| formula | symmetry | system | method | remark | energy difference ΔE with respect to the P3m1 arrangement having 30% dissimilar-atom pairs [meV per atom] |
|---|---|---|---|---|---|
| ordered WS0.75Se1.25 | P3m1 | P3m1 chemical order, 10% hetero-pairs | DFT (PBE) | doubtful: it includes the strain energy of another functional's geometry | 3.883 |
| Sn5S7Se3 | P3m1 | P3m1 order with 10% unlike pairs | DFT (PBE) | doubtful: it includes the strain energy of another functional's geometry | -1.051 |